{"formula": "SiC", "sg": "F-43m", "case": "Mg on Si's site at the C core of the Lomer edge dislocation, Burgers vector 1/2⟨110⟩, line along ⟨110⟩, glide plane (001), core structure: 5/7 ring, one defect per 12.3 Å of line", "xc": "HSE06 on r2SCAN geometries", "remark": "the same calculation in r2SCAN missed its lab check in Si; the crystal between the cell's cores is strongly sheared", "binding energy to the dislocation in charge state -1 (positive = attractive) [eV]": 2.45, "binding energy to the dislocation in charge state -2 (positive = attractive) [eV]": 2.58}